| crystal | space group | case | method | remark | result |
|---|---|---|---|---|---|
| titanium tritelluride | No. 2 | - | HSE06+D3(BJ) | - | density of states N(E) averaged over approximately EF ± 0.4 eV 0.282 states/eV per atom |
| Pa₃P₄ | No. 220 | neutral vacant phosphorus site (Va_P), Pa-rich environment, 28 atoms per supercell | revTPSS | doubtful: it includes the strain energy of another functional's geometry | formation enthalpy 1.06 eV |
| Ti3ZrO | Pm-3m | - | TM | - | density of states N(E) averaged over approximately EF ± 0.4 eV 0.889 states/eV per atom |
| Pd₄SiP | No. 70 | germanium substitutional on silicon (Ge_Si), sublattice concentration 1/4 | MACE-MPA-0 (machine-learned potential) | - | ΔE_sub 0.51 eV |